Calculated properties

GGA-PBEsol predicts that Pb2SSe (P4/nmm) has an energy of formation of -0.53 eV/atom. GGA-PBEsol predicts that Ge substituting for Ti in rutile TiO2 (P42/mnm) (1 in 8) has a lattice constant a of 4.575 Å, a lattice constant c of 2.938 Å, a mean distance from the doped site to its 6 nearest neighbours of 1.913 Å and a change in volume per atom of -0.987 %. Experimentally, BN (cubic, F-43m) has an electron affinity of -0.3 eV. HSE06@PBE predicts that a 2D form of r-BN (number of layers: 4) (remark: doubtful) has an electron affinity of 0.92 eV. GGA-PBEsol predicts that substitutional zirconium on the aluminum site (ZrAl) (4-fold site) in θ-Al2O3 (C2/m, monoclinic) (on 1 of 12 sublattice sites) (remark: doubtful: it includes the strain energy of another functional's geometry) has a substitution energy of 2.29 eV. GGA-PBEsol predicts that ordered RbK0.5Na0.5S3 (Cm, monoclinic) has a density of 2.689 g/cm³, a mean distance to the nearest neighbour of 2.512 Å, a lattice constant a of 9.703 Å, a lattice constant b of 7.296 Å, a lattice constant c of 7.422 Å and a β of the conventional cell of 90.11 °. GGA-PBE gives PtNi3Al4 (P4/mmm, tetragonal) a density of states within about 0.4 eV of the Fermi level of 0.412 states/eV per atom. SCAN predicts that rock-salt TaC has a density of states within about 0.4 eV of the Fermi level of 0.293 states/eV per atom. Experimentally, bulk ZrO2 (tetragonal, P42/nmc) has a band gap of 5.8 eV. HSE06@PBE gives the (1 0 0) facet of tetragonal ZrO2 (t_film = 9.0 Å) a calculated band gap of 4.88 eV. GGA-PBEsol gives the (10-10) facet of ordered ScIn0.5Ga0.5O3 (P-3m1, trigonal) (t_film = 5.8 Å) an ionization energy of 5.93 eV. GGA-PBE predicts that a neutral S vacancy in CuRh2S4 (I41/amd) (28-atom cell) has a mean outward shift of the defect site's first shell of neighbours of 0.167 Å and a largest shift of a host atom of 0.502 Å. HSE03 gives neutral antisite indium on the aluminum sublattice (InAl) in ScInAlN3 (P3m1, trigonal) (supercell of 24 atoms) a calculated widest gap near the Fermi level of 2.673 eV and a calculated gap between filled and empty levels of 2.673 eV. SevenNet-0 (machine-learned potential) predicts that the (001) surface of Co3Pd2 (C2/m) (8.2 Å film) has a surface energy of 1.72 J/m2.